Simulation summary

crystal  symmetry  theory  density ρ [g cm⁻³]  signed distance to the hull of all other phases (positive above) [meV per atom]  cohesive energy of the solid [eV atom⁻¹]  Fermi-level density of states [per eV per atom]
Li4MgNiSn2 intermetallic  #160  r2SCAN  4.44  17  2.76  0.33